Task: estimate the DFT-PBEsol result for a monolayer of SnS-type Ge2SSe whose upper sublayer holds Ge and S and whose lower sublayer holds Ge and Se (without the polar distortion, lattice held at that of the polar form) (remark: not checked against measurements).
Answer: relative energy (polar phase set to zero) 77.36 meV per 4-atom cell

Task: estimate the r²SCAN+rVV10 result for a one-monolayer-thick SnS nanosheet adopting the SnS structure type (at -1% biaxial strain, in a form that is relaxed from a start with the two planes slid opposite ways, and the metals close together between the chalcogens, on the polar form's lattice) (remark: not checked against measurements).
Answer: relative energy (polar phase set to zero) 424.88 meV per 4-atom cell

Q: What does DFT-PBEsol give for an SnS-type monolayer of PbSnSSe (Sn and S above, Pb and Se below) (in a form with the polar displacement along the diagonal, on its own relaxed lattice) (remark: not checked against measurements)?
A: The relative energy (polar phase set to zero) is 6.80 meV per 4-atom cell.

Q: What does DFT (LDA) give for the SnS-type SnSiSSe monolayer with an upper Si–Se sublayer and a lower Sn–S sublayer (in a form that is relaxed from a start with the two planes slid opposite ways, and the metals close together between the chalcogens, on the polar form's lattice) (remark: not checked against measurements)?
A: The relative energy (polar phase set to zero) is -57.03 meV per 4-atom cell.

Task: estimate the r²SCAN+rVV10 result for 1L-SiSe in the SnS-type phase (polar distortion along the in-plane diagonal, lattice fully optimized) (remark: not checked against measurements; the gap closes away from the polar form, so it's sensitive to the k-mesh; the gap closes, so it's sensitive to the k-mesh).
Answer: relative energy (polar phase set to zero) 185.57 meV per 4-atom cell

Q: What does DFT-PBEsol give for 1L-GeTe in the SnS-type phase (in a form that is relaxed from a start with the two planes slid opposite ways, and the metals close together between the chalcogens, on the polar form's lattice) (remark: not checked against measurements; the gap closes, so it's sensitive to the k-mesh)?
A: The relative energy (polar phase set to zero) is 138.41 meV per 4-atom cell.

Task: estimate the DFT-PBEsol result for a monolayer of SnS-type Si2SeTe whose upper sublayer holds Si and Se and whose lower sublayer holds Si and Te (in a form that is relaxed from a start with the two planes slid opposite ways, and the metals close together between the chalcogens, on the polar form's lattice) (remark: not checked against measurements; the gap closes away from the polar form, so it's sensitive to the k-mesh; the gap closes, so it's sensitive to the k-mesh).
Answer: relative energy (polar phase set to zero) -635.74 meV per 4-atom cell

Task: estimate the r²SCAN+rVV10 result for an SnS-type monolayer of SnSe (at +2% strain along the armchair axis with the other axis held, in a form that is relaxed from a start with the two planes slid opposite ways, and the metals close together between the chalcogens, on the polar form's lattice) (remark: not checked against measurements).
Answer: relative energy (polar phase set to zero) 185.50 meV per 4-atom cell

Q: What does DFT-PBEsol give for the SnS-type PbGeSSe monolayer with an upper Ge–Se sublayer and a lower Pb–S sublayer (without the polar distortion, lattice held at that of the polar form) (remark: not checked against measurements)?
A: The relative energy (polar phase set to zero) is 31.17 meV per 4-atom cell.

Task: estimate the DFT (LDA) result for a monolayer of SnS-type Si2SSe whose upper sublayer holds Si and S and whose lower sublayer holds Si and Se (polar distortion along the in-plane diagonal, lattice fully optimized) (remark: not checked against measurements; the gap closes away from the polar form, so it's sensitive to the k-mesh; the gap closes, so it's sensitive to the k-mesh).
Answer: relative energy (polar phase set to zero) 34.50 meV per 4-atom cell

Task: estimate the r²SCAN+rVV10 result for single layer SnGeSe2 of SnS type (upper: Ge and Se, lower: Sn and Se) (in a form that is relaxed from a start with the two planes slid opposite ways, and the metals close together between the chalcogens, on the polar form's lattice) (remark: not checked against measurements).
Answer: relative energy (polar phase set to zero) 12.07 meV per 4-atom cell

Task: estimate the r²SCAN+rVV10 result for a monolayer of SnS-type Pb2SeTe whose upper sublayer holds Pb and Se and whose lower sublayer holds Pb and Te (without the polar distortion, lattice held at that of the polar form) (remark: not checked against measurements).
Answer: relative energy (polar phase set to zero) 11.84 meV per 4-atom cell

Q: What does DFT-r2SCAN give for an SnS-type monolayer of PbSnSeTe (Sn and Se above, Pb and Te below) (in a form with no polar shift, on its own relaxed lattice) (remark: not checked against measurements)?
A: The relative energy (polar phase set to zero) is 101.60 meV per 4-atom cell.

Task: estimate the r²SCAN+rVV10 result for single layer PbGeTe2 of SnS type (upper: Ge and Te, lower: Pb and Te) (high-symmetry nonpolar form, relaxed lattice) (remark: not checked against measurements).
Answer: relative energy (polar phase set to zero) 100.10 meV per 4-atom cell

Task: estimate the DFT-r2SCAN result for the SnS-type SnSiSeTe monolayer with an upper Si–Se sublayer and a lower Sn–Te sublayer (high-symmetry nonpolar form, relaxed lattice) (remark: not checked against measurements; the gap closes away from the polar form, so it's sensitive to the k-mesh).
Answer: relative energy (polar phase set to zero) 409.98 meV per 4-atom cell